Calculated properties

Within optB88-vdW//r2SCAN+rVV10, the reaction C11H19O2* + H2O → Hthd + OH* at a full inhibitor layer of 2,2,6,6-tetramethyl-3,5-heptanedione (enol) (bound by Hthd + OH* → C11H19O2* + H2O; 1.4 per nm²) on amorphous SiO2 with 4.1 OH/nm² (1.45 nm² surface unit cell) (remark: r2SCAN+rVV10 missed its lab check on layers' densities and losses; one patch of a glass that a learned potential made; the reference surface relaxed to a lower form; the slab has a lower form) is found to have an activation barrier (from the adsorbed state) of 1.21 eV, a transition-state energy (relative to the separated reactants) of 0.75 eV, a reaction energy (from the separated reactants to the adsorbed products) of -0.29 eV, a reaction energy (from the separated reactants to the separated products) of 0.72 eV and a desorption energy of the gaseous product of 1.01 eV. Within rev-vdW-DF2//r2SCAN+rVV10, the etch step (*Si)2SiBr2 + HBr(g) → (*Si)SiBr3 + *SiH (HBr breaking the Si-Si back bond; once the site has reacted with 1 HBr) on (2×1)-reconstructed Si(100) surface with each dimer atom capped by a single H (1.18 nm² supercell) (remark: r2SCAN+rVV10 missed its lab check on barriers) is found to have an activation barrier (from the adsorbed state) of 1.22 eV, a transition-state energy (relative to the separated reactants) of 1.02 eV and a reverse barrier of 1.56 eV.